Calculated properties

| crystal | symmetry | case | theory | remark | result |
|---|---|---|---|---|---|
| TiNi3Si4 | Pm | neutral Ti interstitial, 32-atom cell | r2SCAN | doubtful: a label or description may not fit the structure that was computed | average DOS within approximately ±0.4 eV of the Fermi level 0.466 states/eV per atom |
| AgCu<sub>6</sub> | R-3 | - | PET-MAD-S 1.6 (machine-learned potential) | - | frequency of the lowest Γ-point optical mode (negative values denote imaginary frequencies) 113.5 cm-1 |
| ordered HgSe<sub>0.4</sub>Te<sub>0.6</sub> | I-4m2 | - | Stillinger-Weber (force field) | - | frequency of the lowest Γ-point optical mode (negative values denote imaginary frequencies) 30.69 cm-1 |
| tetragonal RbLi2SbSe4 | I-42m | - | HSE06 | - | computed largest gap near E<sub>F</sub> 2.319 eV; computed ε(lowest unoccupied) − ε(highest occupied) 2.319 eV |
| CsRb3Pd2H4 | Amm2 | - | r2SCAN | - | formation energy -0.29 eV per atom |
| (1 0 0) Y<sub>5</sub>InTe<sub>4</sub> surface | I4/m | 9.6 Å slab | r2SCAN+SOC | - | average DOS within approximately ±0.2 eV of the Fermi level 0.491 states/eV per atom |
| Zr<sub>4</sub>NiBi<sub>2</sub> | I4/mcm | - | MACE-MPA-0 (machine-learned potential) | without LO-TO splitting | highest optical phonon frequency at Γ 192 cm-1 |
| Ga<sub>5</sub>NPAs<sub>3</sub> | Cm | - | HSE06 | - | cell volume per atom 19.6 A^3/atom |
| PtTeSe<sub>4</sub> | C2/m | ultrathin sheet, 2 ML | rVV10 | - | CBM depth below vacuum 5.01 eV |
| In<sub>2</sub>Ga<sub>2</sub>PSb<sub>3</sub> | Amm2 | neutral Sb-on-P antisite defect, supercell size: 32 atoms, reference: pure elements | SevenNet-l3i5 (machine-learned potential) | - | energy of formation 0.12 eV |
| (3 1 1) cubic Pt<sub>3</sub>Al surface | - | 5.8 Å slab | r2SCAN+rVV10 | - | average DOS within approximately ±0.2 eV of the Fermi level 0.613 states/eV per atom |
| Co | - | film with its surfaces parallel to the (0001) planes, thickness ≈ 10 Å | PBEsol+SOC | - | average DOS within approximately ±0.2 eV of the Fermi level 0.919 states/eV per atom; maximum spin magnetic moment on a single atom 1.660 μB; max. abs. orbital moment on a single atom 0.076 μB |
| Ca<sub>2</sub>HfPt<sub>4</sub>Ga<sub>3</sub> | P-4m2 | - | r2SCAN | - | a-axis lattice constant 4.151 Å; unit-cell parameter c 11.20 Å |
| ZrTi5C6 | C2/m | B substituting for C (site 1 of 2), 1 in 18 | HSE06 | - | energy of substitution 1.28 eV |
| ScCuGa<sub>2</sub> | P4/mmm | - | HSE06 | - | average DOS within approximately ±0.4 eV of the Fermi level 0.414 states/eV per atom |
| VMnFeCo | F-43m | - | PBEsol | doubtful | magnetic moment 1.19 μB per atom |
| HfTaNb<sub>2</sub>C<sub>4</sub> | R3m | P incorporated on the C sublattice (next to 3 Hf and 3 Nb), 1 out of 16 | HSE06 | - | energy of substitution 1.25 eV |
| SiO<sub>2</sub> | P1 | neutral vacancy on the O sublattice (site 2 of 8), simulation box of 24 atoms | PBEsol | - | avg. 1NN radial relaxation around the defect (+ outward, − inward) -0.154 Å; largest atomic shift in the host crystal 0.280 Å |
| tetragonal TbRu2P2 | I4/mmm | - | HSE06 | - | average DOS within approximately ±0.2 eV of the Fermi level 0.274 states/eV per atom; spin polarisation near the Fermi level 1.88 %; maximum spin magnetic moment on a single atom 6.062 μB |
| TiIrGe | P-62c | - | PBEsol | - | average DOS within approximately ±0.4 eV of the Fermi level 0.459 states/eV per atom |
| MoPt5 | - | (010) film, about 12 Å thick | PBEsol | - | a-axis lattice constant 3.883 Å; b-axis lattice constant 3.927 Å; average nearest-neighbor distance 2.691 Å; vertical distance between the top and bottom atoms 9.584 Å |
| ZrTi<sub>2</sub>Pt<sub>9</sub> | P-3m1 | - | PBEsol | - | computed E<sub>g</sub> 0.00 eV |
| Hf<sub>2</sub>CN | R3m | B incorporated on the C sublattice, 1 out of 7 | MS0 | - | average DOS within approximately ±0.4 eV of the Fermi level 0.317 states/eV per atom |
| Ga6As5Sb | P3m1 | neutral O interstitial, 36-atom cell, from the pure elements | PBEsol | - | energy of formation -1.25 eV |